Simulation summary

According to DFT (r2SCAN), vacancy-mediated migration of Au in NiAl (space group Pm-3m) (on Ni's site, paired with a vacancy of Ni) (remark: not checked against measurements) has a solute-vacancy binding energy (positive if they attract) of 0.11 eV.